SevenNet-l3i5 (machine-learned potential) predicts that neutral antisite Mg on the Zn sublattice (site 3 of 4) in monoclinic MgCdZn4O6 (Cm, monoclinic) (vs. pure elements, 24 atoms/cell) has a formation enthalpy of -2.4 eV.

DFT-LDA predicts that the trigonal Ga2AlSb3 (11-20) surface (P3m1, trigonal) (8.8 Å slab) has a calculated bandgap energy of 0.7 eV.